Computed values

Task: estimate the PBEsol result for orthorhombic TiMoGe [Pmm2] (at the lattice parameters of TiNbGe).
Answer: density of states within about 0.2 eV of the Fermi energy 0.589 states/eV per atom and mean ρ_0 × λ over crystal directions 21.54 10⁻¹⁶ Ω m²

Task: estimate the HSE06 result for tetragonal Ta2VRh [P4/mmm].
Answer: density of states within about 0.2 eV of the Fermi energy 0.641 states/eV per atom and average Fermi velocity 3.943 10⁵ m/s